First-principles data

wurtzite CuI(10-10) surface (P6₃mc, No. 186), film 3.7 angstroms in thickness by PBE => E_vac − E_CBM 2.93 eV; vs experiment: CuI (F-43m): electron affinity = 3 eV
ordered Ge₁.₅Si₁.₅N₄ (R3, No. 146), neutral H at an interstitial site, supercell size: 28 atoms by PBEsol => maximum host-atom displacement Δr_max 0.193 angstrom